First-principles data

AlB5N6 (space group P-62m), [1-100] axis strained uniaxially by +1.5%
functional: r2SCAN+D3(BJ)
remark: doubtful
electron effective mass: 0.75 m₀

hafnium tetrachloride (HfCl4) (space group P2/c)
functional: PBE+D3(BJ)
electron effective mass: 2.61 m₀

SnPt2S2Te3Se, sheet, -1.2% uniaxial strain along the shortest lattice vector
functional: DFT (PBEsol)
electron effective mass: 0.81 m₀

lead zirconate (PbZrO3) (space group Amm2), -0.8% (001) biaxial strain
functional: DFT (PBEsol)
electron effective mass: 0.34 m₀